Q: What does r2SCAN+rVV10 give for C7H7N5 (P21/c)?
A: The average C Bader charge is 0.54 e, the average H Bader charge is 0.25 e and the average N Bader charge is -1.11 e.

Q: What does r2SCAN+rVV10 give for Rb4SiS4 (P42/nmc)?
A: The average Rb Bader charge is 0.81 e, the average Si Bader charge is 2.65 e and the average S Bader charge is -1.47 e.